Simulation summary

quartz (SiO2) [P3221, no. 154], substitutional Hf impurity at the Si site neighboring interstitial H (Hf_Si–H_i), μ_tot(q = 0) = 1 μB, μ_tot(q = -1) = 0 μB, q = 0 in a metastable atomic configuration; DD-r2SCAN (remark: one charge is never the lowest (negative U)); mass-weighted displacement ΔQ between the charge states (0/-1) 5.06 amu^½ Å; largest displacement of an atom between the charge states (0/-1) 0.97 Å
monoclinic HfO2 [P21/c, no. 14], substitutional Cr impurity at the Hf site (CrHf), total spin moment of 2 μB in the 0 charge state and 3 μB in the -1 charge state; r2SCAN; mass-weighted displacement ΔQ between the charge states (0/-1) 2.02 amu^½ Å; largest displacement of an atom between the charge states (0/-1) 0.12 Å
diamond cubic Si [Fd-3m], Sb on Si's site next to interstitial N, net spin 1 μB at charge +1 and 0 μB at charge 0; DD-r2SCAN; mass-weighted displacement ΔQ between the charge states (+1/0) 4.72 amu^½ Å; largest displacement of an atom between the charge states (+1/0) 0.30 Å
corundum (Al2O3), substitutional P impurity at the Al site (PAl), total spin moment of 0 μB in the +2 charge state and 1 μB in the +1 charge state; HSE06 (remark: one charge is never the lowest (negative U)); mass-weighted displacement ΔQ between the charge states (+2/+1) 3.12 amu^½ Å; largest displacement of an atom between the charge states (+2/+1) 0.33 Å